With hybrid DFT (HSE06), we obtain for monoclinic Cd2Mg2SeTe3 [C2] a calculated bandgap energy of 2.32 eV.